DFT results

BiGaO3 (C2/m), +0.8% uniaxial strain along [001]; PBE; first-shell O bond distance (max.) 2.136 Å; mean transverse strain ε_trans -0.203 %
KNaBi2Hf4O12 (Pmm2), +0.5% biaxial strain in the (100) plane; PBEsol; first-shell O bond distance (max.) 2.181 Å; strain perpendicular to the (100) plane -0.403 %
WMoO6 (P21), +2.4% biaxial strain in the (001) plane; PBEsol; first-shell O bond distance (max.) 2.059 Å; strain perpendicular to the (001) plane -3.030 %
baddeleyite-type HfO2, +1.2% biaxial strain in the (001) plane; PBEsol; first-shell O bond distance (max.) 2.238 Å; strain perpendicular to the (001) plane -1.062 %
V2TaNbO8 (C2/m), -1.5% biaxial strain in the (100) plane; LDA; first-shell O bond distance (max.) 2.000 Å; strain perpendicular to the (100) plane 1.906 %
RuNbO4 (Cmmm), +2.4% biaxial strain in the (100) plane; PBE; first-shell O bond distance (max.) 2.121 Å; strain perpendicular to the (100) plane -1.841 %
TiGeSi2O8 (Immm); r2SCAN; first-shell O bond distance (max.) 1.958 Å
monoclinic WO3 (P21/c), -0.8% uniaxial strain along [100]; PBE; first-shell O bond distance (max.) 1.995 Å; mean transverse strain ε_trans 0.294 %